First-principles data

reduced-density amorphous InGaZnO4 (ρ = 4.75 g cm⁻³), O atom (bonded to 2 In and 1 Ga; to 2 In, 1 Ga and 1 Zn without the defect; 2.31 Å from the defect) at an O vacancy (charge +2; the missing O was bonded to 2 In and 1 Ga; nearest metals In at 2.1 Å, In at 2.3 Å, Ga at 2.7 Å, Ga at 3.3 Å and Ga at 3.9 Å) by r²SCAN (remark: such values missed their lab check; a learned potential made the glass) => oxygen-17 quadrupolar coupling C_Q 4.12 MHz, EFG tensor asymmetry 0.69